Computed values

Calculations on neutral antisite Ge on the Se sublattice (site 3 of 3) in Sn₂Ge₃S₂Se₃ in Cm (30-atom supercell, referenced to the pure elements) with LDA (remark: doubtful: it includes the strain energy of another functional's geometry) yield an E_form of 1.6 eV. Calculations on a neutral Sb vacancy (next to 2 Al and 2 Ga) in Ga4Al2P3Sb3 in Pm (24-atom cell, from the pure elements) with r²SCAN yield an E_form of 3.2 eV. Calculations on a neutral Sr vacancy in Sr2Ag4SbAs3 in P-4m2 (30-atom cell, from the pure elements) with r2SCAN+SOC (remark: doubtful: it includes the strain energy of another functional's geometry) yield an E_form of 3.9 eV. Calculations on a neutral Co self-interstitial in CoTeBr in C2/m (36-atom supercell, referenced to the pure elements) with PET-OMat-S (machine-learned potential) (remark: doubtful: it includes the strain energy of another functional's geometry) yield an E_form of 1.4 eV. Calculations on a neutral Ti-on-Ta antisite in Ti5TaSb2 in P-4m2 (32-atom cell, from the pure elements) with AM05 (remark: doubtful: it includes the strain energy of another functional's geometry) yield an E_form of -0.4 eV. Calculations on a neutral Y vacancy defect (next to 3 S and 3 Se) in PtY₈Se₃S₄ in R-3m (64-atom supercell, referenced to the pure elements) with rMS-RPBEl (remark: doubtful: it includes the strain energy of another functional's geometry) yield an E_form of 0.9 eV. With GGA-PBEsol, we obtain for a neutral H vacancy in CaAgRhH6 in F-43m (72-atom cell, from the pure elements) an E_form of 1.1 eV. Calculations on neutral C in an interstitial position in Rh₆WMg in P4/mmm (32-atom supercell, referenced to the pure elements) with MACE-MPA-0 (machine-learned potential) yield an E_form of 0.3 eV. Calculations on a neutral Zr vacancy in Zr3TaTe8 in R-3m (24-atom cell, from the pure elements) with MS-PBEl (remark: doubtful: it includes the strain energy of another functional's geometry) yield an E_form of 4.5 eV. With HSE, we obtain for neutral antisite Al on the As sublattice (site 5 of 7) in AlGa₃In₃As₇ in P1 (28-atom supercell, referenced to the pure elements) (remark: doubtful: it includes the strain energy of another functional's geometry) an E_form of 3.0 eV. Calculations on a neutral Pb vacancy defect in SnPbS₂ in P3m1 (36-atom supercell, referenced to the pure elements) with LDA yield an E_form of 1.0 eV. Calculations on a neutral C vacancy defect (site 5 of 6) in WNb₃Si₂C₆ in P3m1 (36-atom supercell, referenced to the pure elements) with r²SCAN yield an E_form of 1.5 eV.